According to r2SCAN, MgSbSe2Br (C2/m) has a hole conductivity effective mass (directional harmonic mean) of 1.612 m₀.
At the PET-OMAD-S+D3(BJ) (machine-learned potential) level, ZrTiSnS6 (P3m1) (+2% [11-20] uniaxial strain) shows a strain energy per atom of 3.038 meV atom⁻¹ and a uniaxial tensile stress (negative in compression) of 2.435 GPa.
According to MACE-MPA-0 (machine-learned potential), Ba5Sb2OSe (P4/mmm) has a bulk modulus B0 of 32 GPa.
At the MACE-MPA-0 (machine-learned potential) level, ordered AlP0.4As0.6 (Cm) (external pressure of 6 GPa) shows a lowest zone-centre optic mode frequency (negative when imaginary) of 84.91 cm-1.
According to PET-OMat-S (machine-learned potential), RbReCl6 (R-3) (using the CsReCl6 cell parameters) has a lowest zone-centre optic mode frequency (negative when imaginary) of 18.02 cm-1.
At the SCAN level, ScNb2Mn3 (P4/mmm) (remark: doubtful: the cells may be in different spin or electronic states, so their differences needn't come from the stated change) shows a DOS within ~0.2 eV of EF of 1.095 states/eV per atom, a spin polarization near EF of -33.54 % and a highest spin magnetic moment among all atomic sites of 2.808 Bohr magnetons.
At the r2SCAN level, CsNaSn2O3 (C2) shows a volume of 25 Å3/atom.
At the r2SCAN level, Zr2Zn2Sn (Cmmm) shows an enthalpy of formation of -0.4 eV atom⁻¹.
According to GLLB-SC, ordered Cs0.5K0.5BeBr3 (Cm) ((100) plane strained biaxially by +1.5%, remaining dimensions unchanged) has a computed VBM–CBM gap of 8.1 eV.
According to PET-MAD-S 1.6 (machine-learned potential), CsLaO2 (R3m) has a C11 of 143.6 GPa, a C12 of 53.98 GPa, a C13 of 25.00 GPa, a C33 of 109.9 GPa and a C44 of -10.90 GPa.
At the HSE06 level, LaCu2BiO2Se2 (P4mm) shows an enthalpy of formation of -1.4 eV atom⁻¹.
At the PBEsol level, Ba2Bi2O2Te3 (C2/m) (remark: doubtful) shows a total (electronic + ionic) dielectric constant of 36.
According to r²SCAN+D3(BJ)-ATM, GaTaO4 (F-43m) has a total (electronic + ionic) dielectric constant of 4.
At the r²SCAN+D4 level, SrMgCd5 (I-4m2) shows a volume of 23 Å3/atom.
According to TPSS, Ti2TaSb (P4/mmm) has a DOS within ~0.2 eV of EF of 0.713 states/eV per atom and a ⟨vF⟩ of 3.435 10⁵ m/s.
At the PBEsol level, CuGe2Sb3 (Imm2) shows a bulk modulus B0 of 57 GPa.